[HISS] zincite (ZnO), +1% strain applied along the [11-20] axis: calculated band gap = 3.46 eV; vs measured: unstrained ZnO (P63mc): band gap 3.2 eV (bulk)
[DFT-r2SCAN] intermetallic CaIn2GaAl (space group #119): calculated band gap = 0.00 eV
[DD-RSH-CAM] Al3P2As (space group #119), pressure: 3 GPa: calculated band gap = 2.20 eV
[DFT-PBEsol] D022 VAl3 (space group I4/mmm), +0.5% biaxial strain in the (110) plane: calculated band gap = 0.00 eV
[r2SCAN+SOC] Sc4GaPS2 (space group #10): calculated band gap = 0.00 eV
[DFT (LDA)] BeHg3S4 (space group I-42m): calculated band gap = 0.29 eV
[DFT-PBEsol] tetragonal Pt2Si, +2% strain along the [001] axis, no transverse cell relaxation: calculated band gap = 0.00 eV
[DFT-HSE06] chromium carbide (CrC) (space group #225): calculated band gap = 0.00 eV